First-principles data

Q: What does GFN1-xTB (tight binding) give for O₂Ti [Fd3̄m] (biaxial ε_∥ = -2.25%, (110) plane)?
A: The average electron effective mass is 1.71 m_0.
As measured, unstrained O2Ti (anatase, I41/amd) has an electron mass of 1 m_e (smallest effective mass, slightly oxygen-deficient).

Q: What does GGA-PBEsol give for AlLa₃O₆ [P3m1]?
A: The density is 6.245 g/cm3, the average nearest-neighbour interatomic distance is 2.239 Å, the cell length a is 3.780 Å, the cell parameter along the c axis is 11.60 Å and the ⟨d_NN⟩ (Al site, 4-fold coordination) is 2.090 Å.

Task: estimate the PBE+U result for CaNb₅O₁₆V [Amm2].
Answer: magnetic moment per atom 0.00 μB per atom

Task: estimate the GGA-PBE result for AsFeMg [Pnma].
Answer: cell volume per atom 15.4 Å^3/atom

Q: What does SevenNet-0 (machine-learned potential) give for Mg2SSe [P3m1]?
A: The cell volume per atom is 25.0 Å^3/atom.

Task: estimate the GGA-PBEsol result for Al₂NiRu [P4/mmm] (uniaxial strain ε = -1.5% along [100]).
Answer: near-Fermi-level density of states (DOS, window half-width ≈ 0.2 eV) 0.350 states/eV per atom, average v_F 5.309 10⁵ m/s, total energy per atom referenced to zero strain 1.859 meV atom⁻¹ and uniaxial normal stress (compression negative) -3.413 GPa

Q: What does MACE-MPA-0 (machine-learned potential) give for CdO₅Sn₂ [Cmcm]?
A: The cell volume per atom is 14.6 Å^3/atom.

Q: What does DFT-LDA give for MoN [P63/mmc] (+1.6% biaxial strain in the (0001) plane)?
A: The near-Fermi-level density of states (DOS, window half-width ≈ 0.2 eV) is 0.393 states/eV per atom.

Q: What does GGA-PBEsol give for GeN₄Si₂ [Cc] (biaxial ε_∥ = -1.5%, (001) plane)?
A: The distance from Ge to its farthest first-shell neighbor is 1.833 Å and the strain perpendicular to the (001) plane is 0.921 %.

Q: What does GGA-PBEsol give for B20 CoSi [P2₁3] (uniaxial strain ε = -1.5% along [110]) (remark: doubtful)?
A: The average Poisson strain is 0.452 %.

Q: What does GGA-PBEsol give for C₅Hf₂Zr₃ [R3̄m] (-1.5% [11̄00] uniaxial strain, lateral dimensions fixed)?
A: The near-Fermi-level density of states (DOS, window half-width ≈ 0.2 eV) is 0.148 states/eV per atom, the total energy per atom referenced to zero strain is 4.417 meV atom⁻¹ and the uniaxial normal stress (compression negative) is -7.443 GPa.

Q: What does GGA-PBEsol give for O₄TiV [Cmmm]?
A: The ΔH_f is -2.76 eV/atom.

Q: What does GGA-PBEsol give for PbS₄Sn [I4̄]?
A: The ΔH_f is -0.14 eV/atom.

Q: What does r²SCAN give for CuCo2Pd [P4mm]?
A: The near-Fermi-level density of states (DOS, window half-width ≈ 0.2 eV) is 0.635 states/eV per atom, the average v_F is 4.291 10⁵ m/s, the DOS spin polarization near E_F is -53.06 % and the largest local magnetic moment (spin contribution) is 2.058 μB.

Task: estimate the r²SCAN result for a 2D sheet of Sc₂Se₂Te (keeping the Ga₂Se₂Te lattice).
Answer: calculated energy gap 0.67 eV

Q: What does r²SCAN give for CaMnS₂ [I4₁/amd] (remark: doubtful: it includes the strain energy of another functional's geometry)?
A: The ΔH_f is -1.76 eV/atom.

Task: estimate the DFT-LDA result for In2GaSe2S [Cm] (+0.8% biaxial strain in the (100) plane).
Answer: calculated energy gap 0.38 eV

Q: What does r²SCAN give for CuInMn2O6 [C2/c]?
A: The largest local magnetic moment (spin contribution) is 3.580 μB.

Q: What does revPBE give for NiSbSe₄ [P2/m] (biaxial ε_∥ = +2.25%, (001) plane)?
A: The near-Fermi-level density of states (DOS, window half-width ≈ 0.2 eV) is 0.562 states/eV per atom, the total energy per atom referenced to zero strain is 5.066 meV atom⁻¹ and the ⟨σ_∥⟩ (tension positive) is 1.395 GPa.

Q: What does GGA-PBEsol give for BiLi₂NbO₆ [R3] (uniaxial strain ε = -1.6% along [11̄00])?
A: The total energy per atom referenced to zero strain is 1.115 meV atom⁻¹ and the uniaxial normal stress (compression negative) is -1.680 GPa.

Task: estimate the SevenNet-0 (machine-learned potential) result for CdNi₂O₄ [Fd3̄m] (biaxial ε_∥ = +0.75%, (110) plane).
Answer: cell volume per atom 11.6 Å^3/atom

Q: What does rev-vdW-DF2 give for a 2D sheet of Hf₂S₃Se₃Ti (strained +2% along both in-plane axes)?
A: The total energy per atom referenced to zero strain is 8.517 meV atom⁻¹ and the mean normal membrane stress (tension positive) is 1.725 N/m.

Task: estimate the GLLB-SC result for CGeSi₂ [I4̄2d] (biaxial ε_∥ = +2%, (001) plane).
Answer: harmonic average of the effective mass of holes over crystal directions 0.449 m_0

Task: estimate the GGA-PBE result for a 2D sheet of HfS₃SeSn (uniaxial ΔL/L_0 = +1.6% along the in-plane direction orthogonal to a shortest lattice vector).
Answer: in-plane transverse strain -0.253 %